Al1 Au1 (space group P2₁/m); PBE; DOS near EF (about ±0.4 eV) 0.261 states/eV per atom